- Cu3SbSe4 in I-42m, (102) surface: RPBE E$_{ads}$ of OH (RPBE) 0.68 eV, RPBE ΔE$_{ads}$(*F) 0.32 eV, ΔE_OH* − ΔE_F* from DFT-RPBE 0.36 eV
- HfNbN$_3$ in Pnma: HSE06 net spin moment 0.00 Bohr magnetons per atom
- BaCu2S2 in Pnma: HSE06 calculated minimum direct band gap 2.03 eV, calculated band gap in the presence of spin-orbit coupling 2.03 eV [measured: band gap = 2.3 eV (α)]
- YRhZn2 in Cmcm, (170) surface: r2SCAN specific surface energy 1.26 J m-2
- Ta$_8$Nb$_3$W$_2$ in P$\bar{1}$, (11$\bar{3}$) surface plane: r2SCAN specific surface energy 2.62 J m-2
- Rh3Sb2 in P-6m2: r2SCAN density 9.51 g cm⁻³, ΔE vs. competing phases 49 meV atom⁻¹, cohesive energy 4.68 eV per atom, DOS at E$_F$ 0.40 per eV per atom
- Cu$_{16}$Cd$_7$PtO$_{32}$ in I$\bar{4}$: r2SCAN+U mean atomic volume 10.6 Å³/atom
- YScIn in P63/mmc: r2SCAN+rVV10 shear modulus 40 GPa, E 99 GPa
- Ruddlesden-Popper Ca$_3$Ti$_2$O$_7$, gap: HSE06, wavelength: 589, thickness: 500: r2SCAN with independent particles and HSE06's gap, at 589 nm refractive index at 589 nm (for photon energies below the direct gap) 2.17, optical birefringence at λ = 589 nm (provided ħω is below the direct bandgap) 0.036
- BaSrZr$_2$O$_6$ in P4/mmm: HSE06 with spin-orbit coupling where it matters, at 300 K electron density-of-states effective mass (HSE06) 0.98 m_0
- ZnBeGe2N4 in Pc: r2SCAN net spin moment 0.00 Bohr magnetons per atom
- ZnGeTeO6 in P312: HSE06 calculated minimum direct band gap 4.12 eV